Simulation summary

Within r²SCAN, the (110) surface of Ni-Sn-Bi compound NiSn₆Bi in C2/m (17.1 Å thin film) is found to have a vacuum work function of 4.26 eV. A neutral boron interstitial in Rh-Pd compound RhPd₇ in Fm-3m (periodic cell with 32 atoms) was studied in HSE03, where its mean density of states in a window of roughly ±0.4 eV centred on EF equals 1.182 states/eV per atom. Within r²SCAN, the (010) surface of calcium gallium germanide (Ca₃Ga₂Ge₂) in Immm (8.9 Å thin film) is found to have a vacuum work function of 3.55 eV. YB in Cmcm was studied in r2SCAN+D3(BJ), where its calculated energy gap equals 0.00 eV. Within GGA-PBEsol, the Cu-Pt compound Cu₈Pt₃ in C2/m is found to have a heat of formation of -0.12 eV per atom. A neutral ytterbium vacancy defect in ytterbium manganese sulfide (Yb₂MnS₄) in Fd-3m (periodic cell with 28 atoms) was studied in r²SCAN (remark: 4f moments left out), where its mean density of states in a window of roughly ±0.4 eV centred on EF equals 0.275 states/eV per atom, its degree of spin polarisation around EF equals 99.76 %, its net spin magnetic moment per cell equals 17 Bohr magnetons and its largest on-site spin moment equals 4.177 Bohr magnetons. A substitutional lead impurity at the tantalum site in Ta-Nb-W compound TaNbW₄ in P-3m1 (1 of 6 replaced) was studied in HSE06, where its mean density of states in a window of roughly ±0.4 eV centred on EF equals 0.393 states/eV per atom. The (101) surface of La₂Ta₂O₅Se₂ in I4/mmm (12.0 Å thin film) was studied in HSE06, where its vacuum work function equals 2.14 eV. Within v2-sregTM, cobalt chromium phosphide (CoCrP₂) in Pmc2₁ is found to have a total magnetic moment per atom of 0.27 μB/atom. Within GGA-PBEsol, the (110) surface of beta-RbSiH₃ (14.0 Å thin film) is found to have an ionization energy of 4.05 eV. Within r2SCAN+D3(BJ), the Ta-Mo compound Ta₄Mo in I4/m is found to have a V/N of 17.3 Å^3/atom. Within GGA-PBEsol, the (110) surface of Ba2Se3 in I41md (6.4 Å film) is found to have a surface formation energy of 0.47 J/m².